Simulation summary

ZnSnSSe, ultrathin sheet
functional: HSE
remark: doubtful
conduction band minimum below the vacuum level: 3.6 eV